With r2SCAN, we obtain for Au3Rb2Tl (Pmma) an average QTAIM atomic volume of Rb of 27.4 Å^3, an average QTAIM atomic volume of Au of 29.7 Å^3 and an average QTAIM atomic volume of Tl of 34.3 Å^3.
Calculations on Na5S4Tl (P21/m) with r2SCAN yield an average QTAIM atomic volume of Na of 10.0 Å^3, an average QTAIM atomic volume of Tl of 24.6 Å^3 and an average QTAIM atomic volume of S of 40.1 Å^3.
Calculations on Ge2La6S14Zn (P3) with r2SCAN yield an average QTAIM atomic volume of La of 20.7 Å^3, an average QTAIM atomic volume of Zn of 11.7 Å^3, an average QTAIM atomic volume of Ge of 12.1 Å^3 and an average QTAIM atomic volume of S of 27.4 Å^3.
Calculations on AgInSc2 (P4/mmm) with r2SCAN yield an average QTAIM atomic volume of Sc of 12.7 Å^3, an average QTAIM atomic volume of Ag of 27.9 Å^3 and an average QTAIM atomic volume of In of 31.6 Å^3.
Calculations on As3Ca2Mg2Ni (P63/mmc) with r2SCAN yield an average QTAIM atomic volume of Ca of 14.0 Å^3, an average QTAIM atomic volume of Mg of 6.5 Å^3, an average QTAIM atomic volume of Ni of 18.1 Å^3 and an average QTAIM atomic volume of As of 37.8 Å^3.
With r2SCAN, we obtain for MnRh4Zn5 (C2/m) an average QTAIM atomic volume of Mn of 10.7 Å^3, an average QTAIM atomic volume of Rh of 16.9 Å^3 and an average QTAIM atomic volume of Zn of 11.3 Å^3.
With r2SCAN, we obtain for AlAuNi2 (P4/mmm) an average QTAIM atomic volume of Ni of 14.1 Å^3, an average QTAIM atomic volume of Au of 17.5 Å^3 and an average QTAIM atomic volume of Al of 5.5 Å^3.
Calculations on BaCl4Pd (Pbcn) with r²SCAN+rVV10 yield an average QTAIM atomic volume of Ba of 26.4 Å^3, an average QTAIM atomic volume of Pd of 18.4 Å^3 and an average QTAIM atomic volume of Cl of 28.6 Å^3.
Calculations on C8H8HoNO9 (P-1) with r²SCAN+rVV10 yield an average QTAIM atomic volume of N of 13.4 Å^3, an average QTAIM atomic volume of H of 3.5 Å^3, an average QTAIM atomic volume of Ho of 12.5 Å^3, an average QTAIM atomic volume of C of 7.8 Å^3 and an average QTAIM atomic volume of O of 16.1 Å^3.
Calculations on C16H13NO (P-1) with r²SCAN+rVV10 yield an average QTAIM atomic volume of C of 10.4 Å^3, an average QTAIM atomic volume of H of 6.2 Å^3, an average QTAIM atomic volume of O of 17.2 Å^3 and an average QTAIM atomic volume of N of 14.0 Å^3.
Calculations on Rh2MnSb (I4/mmm) with r2SCAN yield an average QTAIM atomic volume of Rh of 16.8 Å^3, an average QTAIM atomic volume of Mn of 10.6 Å^3 and an average QTAIM atomic volume of Sb of 17.0 Å^3.
Calculations on MgPd2Y (Fm-3m) with r2SCAN yield an average QTAIM atomic volume of Y of 14.4 Å^3, an average QTAIM atomic volume of Mg of 6.4 Å^3 and an average QTAIM atomic volume of Pd of 27.5 Å^3.